According to r2SCAN meta-GGA, Be2Ge2As3P (space group C2, #5) has a Be root mean square displacement (1D RMSD) at 298 K of 0.090 Å, a Ge root mean square displacement (1D RMSD) at 298 K of 0.076 Å, an As root mean square displacement (1D RMSD) at 298 K of 0.076 Å and a P root mean square displacement (1D RMSD) at 298 K of 0.076 Å. At the HSE06+SOC level, n-type conduction in MgBa2F6 (space group I4/mmm, #139) shows a thermopower at 600 K for a doping level of 1e+18 cm⁻³ of -541 uV/K, a thermopower at 600 K for a doping level of 1e+19 cm⁻³ of -344 uV/K, a thermopower at 600 K for a doping level of 1e+20 cm⁻³ of -167 uV/K and a thermopower at 600 K for a doping level of 1e+21 cm⁻³ of -59 uV/K. According to r2SCAN+SOC, CrB2 (chromium diboride) (space group P63/mmc, #194) has a MAE per unit volume of 0.0053 MJ/m³. According to r2SCAN meta-GGA, the 193Ir Mössbauer effect in Pd2IrCr (space group P4/mmm, #123) has an electric quadrupole splitting at the iridium nucleus of -0.53 mm/s, a V_zz at the Ir nucleus of -3.44 ×10²¹ V/m² and an Ir-site field-gradient asymmetry parameter of 0.00. According to r2SCAN meta-GGA, Nb2Mg3O8 (space group Cmce, #64) has a Fröhlich coupling constant α for holes of 6.30. According to r2SCAN+rVV10, Cs2KHgBr5 (space group Cmc21) has a V_zz at the Hg nucleus of -6.36 ×10²¹ V/m² and a Hg-site field-gradient asymmetry parameter of 0.66. According to r2SCAN meta-GGA, epsilon-magnesium phosphate hydroxide (at T = 300 K) has a phonon frequency below which 50% of the heat is carried of 86 1/cm. At the r2SCAN meta-GGA level, NdP3O9 (neodymium metaphosphate) (space group C2221, #20) shows a Nd root mean square displacement (1D RMSD) at 298 K of 0.074 Å, a P root mean square displacement (1D RMSD) at 298 K of 0.085 Å and an O root mean square displacement (1D RMSD) at 298 K of 0.124 Å. At the r2SCAN with HSE06 band edges level, Ni on Ti's site in Pb2ZrTiO6 (space group R3m) (in the growth that favours it most) shows a ΔH_f (E_F = E_VBM + E_g/2) of -0.08 eV. At the r2SCAN meta-GGA level, AuRhV2 (space group P4/mmm, #123) shows a V_zz at the Au nucleus of 0.55 ×10²¹ V/m², an Au-site field-gradient asymmetry parameter of 0.00, an Au NQCC (absolute value) of 7.31 MHz and a position of the highest-frequency peak in the gold NQR spectrum of 3.66 MHz. At the r2SCAN with HSE06 band edges level, Mo_V in VTaO5 (space group P21/c, #14) (Wyck. 4e, frac. coords 0.35 0.24 0.91, defect's lowest-energy growth limit) (remark: further charges may be stable) shows a defect formation energy of the +1 charge state for E_F at the valence band edge of -2.91 eV. According to HSE06+SOC, p-type conduction in CdC7H2O6·3H2O (space group P1, #1) has a thermopower at 600 K for a doping level of 1e+18 cm⁻³ of 764 uV/K, a thermopower at 600 K for a doping level of 1e+19 cm⁻³ of 566 uV/K, a thermopower at 600 K for a doping level of 1e+20 cm⁻³ of 368 uV/K and a thermopower at 600 K for a doping level of 1e+21 cm⁻³ of 176 uV/K.